Simulation summary

Formula, Case, Functional, Remark, Core-level Zn 2p binding-energy shift (relative to its element's mean in the defect-free film) [eV]
amorphous InGaZnO4 of low density (5.24 g/cm³), "Zn atom (neighbours O at 1.95, 1.99 and 2.03 Å; H at 1.65 Å; nearest metal Ga at 2.74 Å; 1.65 Å from the defect) at an O vacancy holding one H (charge -1; as H on metal; the missing O was bonded to 2 Ga and 1 Zn; nearest metals Ga at 1.4 Å, Ga at 1.4 Å, Zn at 1.9 Å, Ga at 3.8 Å and In at 3.8 Å)", r2SCAN ΔSCF, "not checked against measurements; a learned potential made the glass; metals trap two of the electrons, and in HSE06 such forms are almost never as stable as charge +1; without the cell's charged background, about 0.2 eV higher per unit of positive charge", 0.03